Ca3InP3 (Pnma) by r²SCAN (remark: without LO-TO splitting) -> top zone-centre optical mode 328 cm-1